Formula  Case  Functional  Remark  Result
Al in place of Hf at the 180° domain wall on (100) in polar orthorhombic (Pca21) Hf0.5Zr0.5O2  with the tetragonal pattern reversed and the polar layers in register, cations ordered in planes that alternate along c, charge -1, defect at (0, 0, 0) of the non-polar parent's cell, one defect per 51 Å² of wall  LDA on r²SCAN+rVV10 geometries  not checked against measurements; the wall slides freely from some places; the wall is held partway through a step, so it depends on the defects' spacing; uncorrected for its images' field, which can attract the wall  defect binding energy at the domain wall, where positive values favour binding 0.307 eV
N-bonded H$_i$⁺ at the (10-10) 180° domain wall in w-AlN  zigzag IDB*, defect charge +1 e, 1 defect/185 Å² of domain wall  r²SCAN on r²SCAN+rVV10 geometries  not checked against measurements; uncorrected for its images' field, which can attract the wall  defect binding energy at the domain wall, where positive values favour binding 0.528 eV; absolute difference in defect energy between the two domains 0.000 eV
Ta_Al substitutional defect at the 180° DW on (21-30) in wz-AlN  kinked IDB*, kink spacing 2½ cells, migrating by kink motion, charge state +2, one defect per 82 Å² of wall  r²SCAN+rVV10  not checked against measurements; uncorrected for its images' field, which can attract the wall  defect binding energy at the domain wall, where positive values favour binding 0.098 eV; absolute difference in defect energy between the two domains 0.000 eV
H⁺ attached to O at the 180° (010) DW in polar o-phase HfO$_2$ (Pca2_1)  DW: locally Pbca (tetragonal pattern inverted, polar layers in register), charge: +1, defect position in nonpolar parent cell: (0.25, 0.25, 0.25), site: 4-fold O, DW area per defect: 53 Å²  HSE06 on r²SCAN+rVV10 geometries  not checked against measurements; the proton changes its anion as the wall passes; a lower form on the path isn't counted; uncorrected for its images' field, which can attract the wall  defect binding energy at the domain wall, where positive values favour binding 0.232 eV
Ti substituting for Hf at the 180° domain wall on (100) in ferroelectric orthorhombic (Pca2_1) HfO$_2$  with the tetragonal pattern reversed and the polar layers in register, charge 0, defect at (0, 0, 0) of the non-polar parent's cell, one defect per 51 Å² of wall  HSE06 on r²SCAN+rVV10 geometries  not checked against measurements  defect binding energy at the domain wall, where positive values favour binding 0.154 eV; absolute difference in defect energy between the two domains 0.001 eV
Zr-for-Ti substitution at the (100) 180° domain wall of tetragonal BaTiO$_3$  strained to match SrTiO$_3$ in a and b, defect carrying charge 0 at (0.5, 0.5, 0.5) in units of the non-polar parent's lattice vectors, sheet density of one defect per 65 Å² of wall  LDA on r²SCAN+rVV10 geometries  not checked against measurements  defect binding energy at the domain wall, where positive values favour binding 0.027 eV; absolute difference in defect energy between the two domains 0.000 eV
Y substituting for Zr paired with an O vacancy at the 180° domain wall on (010) in polar orthorhombic (Pca2₁) ZrO$_2$  wall: locally Pbca with tetragonal pattern reversed and polar layers in register, charge: +1, defect positions: (0, 0, 0) and (-0.25, -0.25, -0.25) in nonpolar parent cell, site: O (CN 3), wall area per complex: 54 Å²  r²SCAN+rVV10  not checked against measurements; uncorrected for its images' field, which can attract the wall  defect binding energy at the domain wall, where positive values favour binding -0.012 eV; absolute difference in defect energy between the two domains 0.714 eV
missing O atom at the (010) 180° domain wall of ferroelectric orthorhombic Hf$_{0.5}$Zr$_{0.5}$O$_2$ (space group Pca2₁)  with the tetragonal pattern reversed and the polar layers in register, which is locally Pbca, cations ordered in planes that alternate along c, charge +2, defect at (0.25, 0.25, 0.25) of the non-polar parent's cell, 4-fold O site, one defect per 53 Å² of wall  LDA on r²SCAN+rVV10 geometries  not checked against measurements; uncorrected for its images' field, which can attract the wall  defect binding energy at the domain wall, where positive values favour binding -0.002 eV; absolute difference in defect energy between the two domains 0.077 eV
Sc_Al substitutional defect at the 180° DW on (10-10) in wz-AlN  zigzag IDB*, defect charge 0 e, 1 defect/185 Å² of domain wall  PBEsol on r²SCAN+rVV10 geometries  not checked against measurements  defect binding energy at the domain wall, where positive values favour binding 0.095 eV; absolute difference in defect energy between the two domains 0.000 eV
Al substituting for Zr at the 180° domain wall on (100) in ferroelectric orthorhombic (Pca2_1) ZrO$_2$  with the tetragonal pattern reversed and the polar layers in register, charge -1, defect at (0, 0, 0) of the non-polar parent's cell, one defect per 51 Å² of wall  LDA on r²SCAN+rVV10 geometries  not checked against measurements; the wall slides freely from some places; the wall is held partway through a step, so it depends on the defects' spacing; uncorrected for its images' field, which can attract the wall  defect binding energy at the domain wall, where positive values favour binding 0.300 eV
Sr in place of Hf at the 180° domain wall on (010) in polar orthorhombic (Pca21) HfO2  with the tetragonal pattern reversed and the polar layers in register, which is locally Pbca, charge -2, defect at (0, 0, 0) of the non-polar parent's cell, one defect per 106 Å² of wall  PBEsol on r²SCAN+rVV10 geometries  not checked against measurements; uncorrected for its images' field, which can attract the wall  defect binding energy at the domain wall, where positive values favour binding 0.100 eV; absolute difference in defect energy between the two domains 0.001 eV
vacant O site at the (21-30)-oriented 180° domain wall in w-ZnO  kinked IDB*, kink spacing 2½ cells, migrating by kink motion, charge state +2, one defect per 89 Å² of wall  r²SCAN on r²SCAN+rVV10 geometries  not checked against measurements; uncorrected for its images' field, which can attract the wall  defect binding energy at the domain wall, where positive values favour binding 0.242 eV; absolute difference in defect energy between the two domains 0.000 eV
vacant N site at the (21-30)-oriented 180° domain wall in w-AlN  inversion domain boundary (IDB*) stepping via migration of its kinks, kink spacing 2½ cells, -2% biaxial strain normal to the polar axis, q = +1, 81 Å² of wall per defect  HSE06 on r²SCAN+rVV10 geometries  not checked against measurements; uncorrected for its images' field, which can attract the wall  defect binding energy at the domain wall, where positive values favour binding 0.267 eV; absolute difference in defect energy between the two domains 0.000 eV
Zr substituting for Hf at the 180° domain wall on (100) in ferroelectric orthorhombic (Pca2_1) HfO$_2$  no sign change of the tetragonal X$_2$⁻ mode, polar layers in register, net charge 0, defect at fractional position (0.5, 0, 0.5) of the nonpolar parent, wall area 51 Å² per defect  r²SCAN+rVV10  not checked against measurements; the fixed cell favours places midway through a step  defect binding energy at the domain wall, where positive values favour binding 0.002 eV
As_N substitutional defect at the 180° DW on (10-10) in wz-AlN  zigzag IDB*, defect charge 0 e, 1 defect/93 Å² of domain wall  HSE06 on r²SCAN+rVV10 geometries  not checked against measurements  defect binding energy at the domain wall, where positive values favour binding 0.038 eV; absolute difference in defect energy between the two domains 0.000 eV
N substituting for O at the 180° domain wall on (100) in ferroelectric orthorhombic (Pca2_1) HfO$_2$  with the tetragonal pattern reversed and the polar layers in register, charge -1, defect at (0.25, 0.75, 0.25) of the non-polar parent's cell, 3-fold O site, one defect per 51 Å² of wall  r²SCAN on r²SCAN+rVV10 geometries  not checked against measurements; uncorrected for its images' field, which can attract the wall  defect binding energy at the domain wall, where positive values favour binding 0.052 eV; absolute difference in defect energy between the two domains 0.002 eV
Ce substituting for Hf at the 180° domain wall on (010) in ferroelectric orthorhombic (Pca2_1) HfO$_2$  no sign change of the tetragonal X$_2$⁻ mode, polar layers in register, net charge 0, defect at fractional position (0, 0, 0) of the nonpolar parent, wall area 53 Å² per defect  r²SCAN on r²SCAN+rVV10 geometries  not checked against measurements  defect binding energy at the domain wall, where positive values favour binding 0.246 eV; absolute difference in defect energy between the two domains 0.000 eV
B in place of Ga paired with Sc in place of Ga at the 180° domain wall on (10-10) in wurtzite GaN  the zigzag inversion boundary IDB*, charge 0, defect at (0.333, 0.667, 0) and (-0.333, 0.333, -0.5) of the non-polar parent's cell, one defect per 99 Å² of wall  r²SCAN+rVV10  not checked against measurements  defect binding energy at the domain wall, where positive values favour binding 0.204 eV; absolute difference in defect energy between the two domains 0.080 eV
F_N substitutional defect at the 180° DW on (10-10) in wz-GaN  zigzag IDB*, defect charge +2 e, 1 defect/99 Å² of domain wall  HSE06 on r²SCAN+rVV10 geometries  not checked against measurements; uncorrected for its images' field, which can attract the wall  defect binding energy at the domain wall, where positive values favour binding 0.357 eV; absolute difference in defect energy between the two domains 0.001 eV
Hf_Al substitutional defect at the 180° DW on (21-30) in wz-AlN  kinked IDB*, kink spacing 2½ cells, migrating by kink motion, charge state +1, one defect per 123 Å² of wall  LDA on r²SCAN+rVV10 geometries  not checked against measurements; uncorrected for its images' field, which can attract the wall  defect binding energy at the domain wall, where positive values favour binding 0.062 eV; absolute difference in defect energy between the two domains 0.000 eV
Sn in place of Al at the 180° domain wall on (10-10) in wurtzite AlN  the zigzag inversion boundary IDB*, charge +1, one defect per 93 Å² of wall  r²SCAN+rVV10  not checked against measurements; uncorrected for its images' field, which can attract the wall  defect binding energy at the domain wall, where positive values favour binding 0.015 eV; absolute difference in defect energy between the two domains 0.000 eV
B in place of Al paired with Sc in place of Al at the 180° domain wall on (10-10) in wurtzite AlN  the zigzag inversion boundary IDB*, charge 0, defect at (0.333, 0.667, 0) and (-0.333, 0.333, -0.5) of the non-polar parent's cell, one defect per 93 Å² of wall  r²SCAN on r²SCAN+rVV10 geometries  not checked against measurements  defect binding energy at the domain wall, where positive values favour binding 0.128 eV; absolute difference in defect energy between the two domains 0.085 eV
Fe in place of Al at the 180° domain wall on (21-30) in wurtzite AlN  an IDB* with a kink every 2½ cells, whose step moves those kinks, charge 0, one defect per 82 Å² of wall  r²SCAN+rVV10  not checked against measurements  defect binding energy at the domain wall, where positive values favour binding 0.019 eV; absolute difference in defect energy between the two domains 0.000 eV
Ga vacancy complexed with substitutional O on the N site at the 180° (10-10) domain wall in wurtzite GaN  m-plane IDB*, defect in the -2 charge state at (0.333, 0.667, 0) + (0.333, 0.667, -0.5), nonpolar parent setting, areal density 1/(99 Å²)  PBEsol on r²SCAN+rVV10 geometries  not checked against measurements; the defect partly reverses its neighbours; uncorrected for its images' field, which can attract the wall  defect binding energy at the domain wall, where positive values favour binding 0.169 eV; absolute difference in defect energy between the two domains 0.948 eV